According to GGA-PBEsol, barium monosilicide [Cmcm, No. 63] ((001) in-plane biaxial strain of +3%) has a longest distance from Ba to its first shell of neighbours of 4.271 Å and a strain normal to the (001) plane of -1.149 %.

At the GGA-PBE level, Ba2TiSnO6 [Pmm2, No. 25] shows a longest distance from Ba to its first shell of neighbours of 2.991 Å.

According to GGA-PBE, Ba2TiRuO6 [Amm2, No. 38] has a longest distance from Ba to its first shell of neighbours of 2.874 Å.

At the GGA-PBEsol level, ordered Ba0.5Ca0.5HfO3 [Pm, No. 6] (+0.75% strain applied along the [010] axis) shows a longest distance from Ba to its first shell of neighbours of 3.077 Å and a mean transverse strain of -0.214 %.

At the GGA-PBE level, Ba2CaHf3O9 [Amm2, No. 38] (+1.2% strain applied along the [100] axis) shows a longest distance from Ba to its first shell of neighbours of 3.679 Å and a mean transverse strain of -0.251 %.

At the r²SCAN level, Ba4Ti3O10 [Cmce] (at 6 GPa) shows a longest distance from Ba to its first shell of neighbours of 2.821 Å and a change in volume of -4.087 %.

According to GGA-PBEsol, BaCo2CN [Fmmm, No. 69] has a longest distance from Ba to its first shell of neighbours of 3.278 Å.

At the GGA-PBEsol level, Ba5P4 [Pnma, No. 62] (-0.8% strain applied along the [001] axis) shows a longest distance from Ba to its first shell of neighbours of 3.988 Å and a mean transverse strain of 0.186 %.

At the GGA-PBEsol level, BaNi2GeAs [C2/m, No. 12] (-1% strain applied along the [010] axis) shows a longest distance from Ba to its first shell of neighbours of 3.852 Å and a mean transverse strain of 0.328 %.

According to GGA-PBEsol, orthorhombic barium dihydride (+1.2% strain applied along the [100] axis) has a longest distance from Ba to its first shell of neighbours of 2.935 Å and a mean transverse strain of -0.261 %.

At the GGA-PBE level, Ba4AlFeNb2O12 [Amm2] (+3% uniaxial strain along [010]) (remark: doubtful) shows a longest distance from Ba to its first shell of neighbours of 3.047 Å.

At the GGA-PBEsol level, BaSr2Ti3O9 [Cmmm, No. 65] shows a longest distance from Ba to its first shell of neighbours of 2.828 Å.

According to r²SCAN, Ba2SrTi3O9 [Pmm2, No. 25] (+1% strain applied along the [100] axis) has a longest distance from Ba to its first shell of neighbours of 2.884 Å and a mean transverse strain of -0.327 %.

According to GGA-PBE, Ba2SI2 [Ibam, No. 72] (+3% strain applied along the [010] axis) has a longest distance from Ba to its first shell of neighbours of 2.989 Å and a mean transverse strain of -1.227 %.

According to GGA-PBE, ordered Ba0.5Sr0.5HfO3 [Pmm2, No. 25] (+3.6% strain applied along the [001] axis) has a longest distance from Ba to its first shell of neighbours of 3.134 Å and a mean transverse strain of -0.821 %.

At the GGA-PBE level, orthorhombic barium diiodide [Pnma, No. 62] shows a longest distance from Ba to its first shell of neighbours of 3.635 Å.

At the GGA-PBEsol level, yavapaiite-type BaMoP2O8 (-2% strain applied along the [001] axis) shows a longest distance from Ba to its first shell of neighbours of 3.158 Å and a mean transverse strain of 0.533 %.

According to GGA-PBE, Ba2AgSi3 [Fddd, No. 70] (-2.4% strain applied along the [001] axis) has a longest distance from Ba to its first shell of neighbours of 3.574 Å and a mean transverse strain of 0.435 %.

According to GGA-PBEsol, YBCO (YBa2Cu3O7) (-1% uniaxial strain along [100]) has a longest distance from Ba to its first shell of neighbours of 3.006 Å and a mean transverse strain of 0.373 %.

According to GGA-PBE, BaPbSn2O6 [Amm2, No. 38] ((001) in-plane biaxial strain of +2%) has a longest distance from Ba to its first shell of neighbours of 3.076 Å and a strain normal to the (001) plane of -1.216 %.

According to GGA-PBEsol, BaSrTi2O6 [Cm] (+0.8% biaxial strain in the (010) plane) has a longest distance from Ba to its first shell of neighbours of 2.928 Å and a strain normal to the (010) plane of -0.329 %.

According to r²SCAN, BaSrTiPbO6 [Pmm2, No. 25] ((001) in-plane biaxial strain of +2.4%) has a longest distance from Ba to its first shell of neighbours of 3.063 Å and a strain normal to the (001) plane of -2.039 %.

At the GGA-PBE level, Ba3SrNb2O9 [P-3m1, No. 164] ([1-100], [11-20] shear strain component = +6.75%) (remark: doubtful) shows a longest distance from Ba to its first shell of neighbours of 3.135 Å.

At the GGA-PBE level, BaZrAl4Ge4 [P2/m, No. 10] ((001) in-plane biaxial strain of -0.5%) shows a longest distance from Ba to its first shell of neighbours of 3.680 Å and a strain normal to the (001) plane of 0.612 %.